Computed values

| compound | space group | case | functional | remark | result |
|---|---|---|---|---|---|
| NdRuAsO | P4/nmm | holes | r²SCAN + spin-orbit coupling | The undoped crystal's own electrons and holes change the coefficient by 10 μV/K or more up to 10²¹ per cm³ at 300 K, up to 10²¹ at 600 K and up to 10²¹ at 900 K, and the second set's often at heavier doping and lower temperature too. Those values hang on the overlap, and on giving electrons and holes the same relaxation time. r2SCAN can close a real gap. In the DFT code and without spin-orbit coupling, HSE06 gives these bands no gap | Seebeck coefficient at 600 K (doping 1e+18 per cm³) 4 μV/K; Seebeck coefficient at 600 K (doping 1e+19 per cm³) 4 μV/K; Seebeck coefficient at 600 K (doping 1e+20 per cm³) 4 μV/K; Seebeck coefficient at 600 K (doping 1e+21 per cm³) 2 μV/K |
| gallium aluminum nitride (GaAl3N4) | Pm, monoclinic | - | r²SCAN | - | highest polar longitudinal frequency 884 cm-1 |
| Au2O(SeO3)2 | Pba2 | at 300 K | r²SCAN+rVV10 | - | median speed (heat carriers along the best direction) 1.7 km/s; median lifetime (heat carriers along the best direction) 15 ps |
| Sr4BiNTe | I4mm | - | r²SCAN | signs depend on the cell's orientation | second-harmonic coefficient (d31) 14.4 pm/V; second-harmonic coefficient (d33) 13.4 pm/V |